First-principles data

crystal & method & remark & result \\
\hline
2D heterostructure Bi2Se3/HfSSe & r²SCAN+rVV10 with HSE06 band edges & this method failed a lab check: barrier for holes & valence band offset E_v(HfSSe) − E_v(Bi2Se3) 0.132 eV \\
orthorhombic InSbS3(001) deposited on rhombohedral NaLuS2(10-14) & r²SCAN+rVV10 with HSE06 band edges & - & valence band offset E_v(InSbS3) − E_v(NaLuS2) -0.353 eV; conduction band offset E_c(InSbS3) − E_c(NaLuS2) -1.45 eV \\
MgNi on amorphous Al2O3 & r²SCAN with HSE06 band edges & a learned potential made the glass; doubtful & hole Schottky barrier 4.97 eV \\
cubic Mg3P2(110) grown on cubic ZnTe(110) & r²SCAN+rVV10 & - & W_sep 1.23 J/m^2; shortest film–substrate distance 2.33 Å; interface dipole -0.627 eV \\